Within WC, ordered In0.75Ga0.25Sb in Amm2 is found to have a formation energy from the elements of 0.0 eV atom⁻¹.
In2Al3GaP4As2 in C2 was studied in PET-OMAD-S (machine-learned potential), where its formation energy from the elements equals -0.4 eV atom⁻¹.
Within r2SCAN+D3(BJ), a two-dimensional (2D) nanosheet of MgWO4 in C2/c (1L) is found to have a formation energy from the elements of -2.6 eV atom⁻¹.
Within DFT-r2SCAN, ScZrRuCo in P4mm (remark: doubtful: it includes the strain energy of another functional's geometry) is found to have a formation energy from the elements of -0.5 eV atom⁻¹.
TeSO4 in Ima2 was studied in DFT-r2SCAN, where its formation energy from the elements equals -1.1 eV atom⁻¹.
Within r2SCAN+rVV10, CdSn2S3 in Imm2 is found to have a formation energy from the elements of -0.6 eV atom⁻¹.
GaAl2N3 in I-4m2 was studied in DFT-HSE06, where its formation energy from the elements equals -1.2 eV atom⁻¹.
Within DFT-PBEsol, Y6Ga2O in Fm-3m is found to have a formation energy from the elements of -0.9 eV atom⁻¹.
Within DFT-HSE06, Zr4NiGa in P4/mcc is found to have a formation energy from the elements of -0.4 eV atom⁻¹.
Mg4AlSn in P4/mmm was studied in DFT-r2SCAN, where its formation energy from the elements equals 0.0 eV atom⁻¹.
Within DFT-PBEsol, Lu2VBiO8 in I-4 is found to have a formation energy from the elements of -2.5 eV atom⁻¹.
Within r2SCAN-L, Hf2CuGa in Fm-3m is found to have a formation energy from the elements of -0.3 eV atom⁻¹.
Within DFT-r2SCAN, NbWMo2Si2Ge6 in Imm2 is found to have a formation energy from the elements of -0.1 eV atom⁻¹.
TiP4 in C2/c was studied in DFT-HSE06, where its formation energy from the elements equals -0.5 eV atom⁻¹.
Within r2SCAN+D3(BJ), WReTe4 in P-1 is found to have a formation energy from the elements of -0.1 eV atom⁻¹.
Within SevenNet-0 (machine-learned potential), LiCu2TaSeS3 in Cm is found to have a formation energy from the elements of -0.8 eV atom⁻¹.